First-principles data

otherwise hydrogen-terminated Si(001) 2x1 surface, reaction H2O(g) → OH* + H* (dissociative adsorption) at the two atoms of one dimer (bare Si and bare Si), surface cell area 2.36 nm² by transition-state theory on RPBE//r2SCAN+rVV10 (remark: r2SCAN+rVV10 missed its lab check on barriers) -> base-10 logarithm of the per-site rate (s⁻¹, per free site) of barrier crossing from the gas at 1 Torr and 400 °C 3.2, base-10 logarithm of the per-site rate (s⁻¹, per free site) of barrier crossing from the gas at 1 Torr and 600 °C 3.0, base-10 logarithm of the per-site rate (s⁻¹, per free site) of barrier crossing from the gas at 1 Torr and 800 °C 2.9, base-10 logarithm of the per-site rate (s⁻¹, per free site) of barrier crossing from the gas at 1 Torr and 1000 °C 2.9, log10 of the surface reaction rate constant in s⁻¹, starting from the adsorbed state, at 400 °C 11.5, log10 of the surface reaction rate constant in s⁻¹, starting from the adsorbed state, at 600 °C 11.7
single-silanol-terminated (101) surface of α-cristobalite SiO2 with a hydroxyl density of 4.9 nm⁻², etch step (*O)3ZrF + HF(g) → (*O)2ZrF2···*OH (HF adding across the Zr-O back bond; Zr in place of the reacting Si atom), 1.63 nm² supercell by transition-state theory on HSE06-D3(BJ)//r2SCAN+rVV10 with a CCSD(T) cluster correction (remark: r2SCAN+rVV10 missed its lab check on barriers; a lower path may exist) -> log10 reaction rate (s⁻¹ per free site, from gas, 1 Torr, 600 °C) 4.4